Computed values

When a free-standing (110) film of 12 cation layers cut from polar orthorhombic (Pca21) Hf0.5Zr0.5O2 (polar axis c, Hf and Zr in alternate planes, bare) is calculated with r2SCAN+rVV10 (remark: not checked against measurements; the k-mesh can miss a band edge), the ionisation energy (mean of both faces) is 5.83 eV, the electron affinity E_vac − E_C (avg. of both sides) is 1.82 eV and the calculated bandgap (counting any surface states) is 4.0 eV.